Simulation summary

| Crystal | Space group | Case | Functional | V/N [Å³ per atom] |
|---|---|---|---|---|
| ordered Cd0.4Zn0.6S0.6Se0.4 | No. 160 | biaxial ε∥ = +0.8%, (0001) plane | LDA | 22.2 |